Calculated properties

When AlRu7 (Fm-3m) is calculated with PET-MAD-S 1.6 (machine-learned potential), the volume is 13.6 Å³/atom.
We ran DFT-HSE06 on Co7Rh (P-6m2) ((11-20) plane strained biaxially by -1.2%) and found that its density of states within about 0.2 eV of the Fermi level is 0.257 states/eV per atom, its spin polarisation near the Fermi level is -31.34 % and its largest spin moment on one atom is 2.132 μB.
We ran rev-vdW-DF2 on Pd2TeSe3 (Pc) ((010) plane strained biaxially by -0.75%) and found that its longest distance from Te to its first shell of neighbours is 2.713 Å and its strain normal to the (010) plane is 0.953 %.
We ran DFT-PBEsol on Mo2NbTa (Pmmm) ((010) plane strained biaxially by -1%) (remark: without LO-TO splitting) and found that its highest zone-center phonon is 264 cm-1.
We ran DFT-r2SCAN on Mo4W5 (C2/m) (-2% biaxial strain in the (001) plane) and found that its longest distance from Mo to its first shell of neighbours is 2.764 Å and its strain normal to the (001) plane is 1.631 %.
When SrSc2O4 (Ama2) is calculated with r2SCANh, the calculated band gap is 4.78 eV.
When ZrSrSe3 (Pnma) is calculated with MACE-MPA-0 (machine-learned potential), the volume is 26.6 Å³/atom.
When In3Al3P5Sb (P3m1) (+3% biaxial strain in the (10-10) plane) is calculated with DFT-PBEsol, the volume is 24.9 Å³/atom.
We ran DFT-r2SCAN on MoCrAs2 (Pmc2_1) (pressurized to 8 GPa) and found that its density of states within about 0.2 eV of the Fermi level is 0.667 states/eV per atom.
When Mo3SSe5 (Cm) is calculated with MACE-MPA-0+D3(BJ) (machine-learned potential), the volume is 19.8 Å³/atom.
When InSn2 (I4/mmm) is calculated with DFT-HSE06 (remark: doubtful: it relaxed to a cell whose proportions differ from the given one's by over 8%), the formation energy is 0.10 eV/atom.
We ran PBEsol+DMFT on Mn4WHf (F-43m) and found that its largest lasting moment of a d shell in the paramagnet is 0.674 μB, its largest instantaneous moment of a d shell is 2.114 μB and its mass enhancement of the quasiparticles is 1.618.
We ran DFT-r2SCAN on Mg2HfZrN4 (P2/m) (-2% biaxial strain in the (001) plane) and found that its volume is 11.0 Å³/atom.
When BiSnCsBr6 (P312) is calculated with DFT (LDA), the calculated smallest direct gap is 2.444 eV.
We ran DFT (LDA) on AuNaSr2O4 (P4/mmm) and found that its formation energy is -2.27 eV/atom.
We ran TASK on TiWS4 (Cm) and found that its calculated band gap is 0.00 eV.